First-principles data

| formula | symmetry | functional | bulk modulus B [GPa] |
|---|---|---|---|
| monoclinic Pd5Hg | C2/m, No. 12 | DFT-LDA | 204 |
| SnTe3 | C2/m | r²SCAN+rVV10 | 39 |
| cubic Rb2LiGdH6 | Fm-3m, No. 225 | r²SCAN | 20 |
| Mg2Sn3Se6S2 | P213 | r²SCAN+rVV10 | 48 |
| monoclinic Nb2S | C2/m, No. 12 | r²SCAN+D4 | 142 |
| rhombohedral CaAgCl3 | R3c, No. 161 | r²SCAN+rVV10 | 42 |
| pyrochlore La2Ti2O7 | - | r²SCAN | 189 |
| orthorhombic K2TiO3 | Cmcm, No. 63 | r²SCAN+rVV10 | 65 |